Calculated properties

crystal & case & method & remark & result \\
\hline
H-covered Si(001)-2×1, strained by +3.0% in its plane & reaction SiH4(g) + H* → SiH3* + H2(g) (exchange with a surface group; the molecule's Si atom gives one of its own H atoms to the leaving group, and takes the surface's) at a surface Si atom, 2.51 nm² cell & ωB97M-V//r2SCAN+rVV10 with a CCSD(T) cluster correction & not checked against measurements & adsorption energy of the reactant before it reacts (negative values mean binding) -0.28 eV; energy of reaction between isolated reactants and isolated products -0.14 eV; energy change from separated reactants to products still adsorbed on the surface -0.15 eV; product desorption energy 0.02 eV \\
α-cristobalite SiO2(101) with 4.9 single silanols per nm² & reaction O-H* + SiH2(NEt2)2 → O-SiH2(NEt2)* + HNEt2 (first ligand exchange), 1.63 nm² cell & HSE06-D3(BJ)//r2SCAN+rVV10 & not checked against measurements & adsorption energy of the reactant before it reacts (negative values mean binding) -1.07 eV; energy of reaction between isolated reactants and isolated products -1.05 eV; reaction energy at the most stable site found, from separated reactants to separated products -1.14 eV; energy change from separated reactants to products still adsorbed on the surface -1.47 eV; product desorption energy 0.42 eV \\